Computed values

HISS gives tetragonal intermetallic Ta$_{2}$Mn [I4/mcm] (remark: doubtful) an elastic constant C44 of 87.24 GPa, a highest zone-centre vibration of the computed cell of 351.9 cm⁻¹, a Poisson's ratio (Hill average) of 0.285, a longitudinal speed of sound in a polycrystal of 4.465 km/s, a transverse speed of sound in a polycrystal of 2.448 km/s and an elastic Debye temperature of 315.5 K.
HSE06 gives c-boron nitride (uniaxially strained by +2.4% along [001]) a density of 3.489 g/cm³, a mean distance to the nearest neighbour of 1.566 Å, a shortest distance from N to its first shell of neighbours of 1.566 Å, a longest distance from N to its first shell of neighbours of 1.566 Å and a mean transverse strain of -0.398 %. Measurements on unstrained BN (cubic (β), F-43m) find a density of 3480 kg/m³, or 3.48 g/cm³.
LDA predicts that monoclinic intermetallic MgCu$_{2}$Ga [C2/m] has a density of states within about 0.4 eV of the Fermi level of 0.262 states/eV per atom.
r2SCAN gives cubic indium monophosphide [Fm$\bar{3}$m] (using the ScP cell parameters) a density of states within about 0.2 eV of the Fermi level of 0.443 states/eV per atom and a mean Fermi velocity of 7.445 10⁵ m/s.
AM05 predicts that Fe2Al3 [I4/mmm] has a density of states within about 0.4 eV of the Fermi level of 0.914 states/eV per atom, a spin polarisation near the Fermi level of -13.63 % and a largest spin moment on one atom of 0.135 μB.
DD-RSH-CAM gives monoclinic zinc indium chloride (ZnIn$_{2}$Cl$_{4}$) [C2/m] a calculated band gap of 3.37 eV.
HSE06 predicts that Li2V2SeS5 [P1] has a formation energy of -0.86 eV/atom.
PBEsol predicts that tetragonal PbCl$_{2}$F [I4/mmm] has a hole mass (harmonic mean over directions) of 0.534 m_e and a highest zone-centre vibration of the computed cell of 392.6 cm⁻¹.
PET-MAD-S 1.6 (machine-learned potential) predicts that trigonal SnGe$_{7}$Pb$_{4}$ [P3m1] (remark: without LO-TO splitting) has a highest zone-center phonon frequency of 256 cm-1.
r2SCAN predicts that trigonal CdZn$_{7}$S$_{5}$Se$_{3}$ [P3m1] has a lowest optical phonon at the zone centre (negative if imaginary) of 26.50 cm⁻¹, a mean electronic relative permittivity of 5.799 and a long-wavelength refractive index (mean over directions) of 2.408.
r2SCAN gives trigonal Ga$_{3}$Al$_{3}$P$_{2}$Sb$_{4}$ [P3m1] (uniaxially strained by -0.75% along [11$\bar{2}$0]) a lowest optical phonon at the zone centre (negative if imaginary) of 32.80 cm⁻¹.
DD-RSH-CAM gives CdZn5S4Se2 [P3m1] (at 1 GPa) a calculated band gap of 3.16 eV.
LAK predicts that orthorhombic barium aluminum silicide (Ba$_{2}$AlSi) [Amm2] (remark: doubtful: it includes the strain energy of another functional's geometry) has a formation energy of -0.32 eV/atom.
MACE-MPA-0 (machine-learned potential) predicts that NaLiSO4 [I-4] has an elastic constant C44 of 14.49 GPa, a Poisson's ratio (Hill average) of 0.337, a longitudinal speed of sound in a polycrystal of 5.117 km/s, a transverse speed of sound in a polycrystal of 2.538 km/s and an elastic Debye temperature of 350.4 K.
SCAN predicts that Al7As2Sb5 [R3m] (+1% uniaxial strain along [11-20]) has a calculated smallest direct gap of 0.619 eV.
optB86b-vdW gives monoclinic tin hafnium oxide (SnHf$_{4}$O$_{9}$) [C2] a hole mass (harmonic mean over directions) of 2.178 m_e.